When copper palladium bromide (CuPdBr6) in C2/m, No. 12 is calculated with r²SCAN+rVV10 shifted to the HSE06 gap, the long-wavelength index of refraction is 2.97, the electronic dielectric constant is 8.84, the refractive index at 589 nm is 3.83, the long-wavelength refractive-index anisotropy is 0.854, the birefringence Δn at 589 nm is 2.144 and the direct absorption edge (α = 1 μm⁻¹) is 1.54 eV.
We ran r²SCAN shifted to the HSE06 gap on YCuSe2 in P1 and found that its long-wavelength index of refraction is 2.72, its electronic dielectric constant is 7.39, its refractive index at 589 nm is 3.12, its long-wavelength refractive-index anisotropy is 0.131, its birefringence Δn at 589 nm is 0.152 and its direct absorption edge (α = 1 μm⁻¹) is 2.18 eV.
We ran r²SCAN shifted to the HSE06 gap on Na5Hf2F13 in C2/m and found that its long-wavelength index of refraction is 1.43, its electronic dielectric constant is 2.04, its refractive index at 589 nm is 1.44, its long-wavelength refractive-index anisotropy is 0.009, its birefringence Δn at 589 nm is 0.010 and its Abbe's number is 95.
When MgFeP2O7 in P-1, No. 2 is calculated with r²SCAN+U shifted to the HSE06 gap, the long-wavelength index of refraction is 1.67, the electronic dielectric constant is 2.80, the refractive index at 589 nm is 1.69, the long-wavelength refractive-index anisotropy is 0.035, the birefringence Δn at 589 nm is 0.038 and the Abbe's number is 66.